Formula & Space group & Functional & Result \\
\hline
Pt$_2$As$_2$O$_7$ & Fd$\bar{3}$m & HSE & theoretical band gap 2.10 eV \\
Zr-Co-Pt compound Zr$_2$Co$_2$Pt & P4/mbm & r²SCAN & site moments (Zr) -0.16 μB; site moments (Co) 1.10 μB \\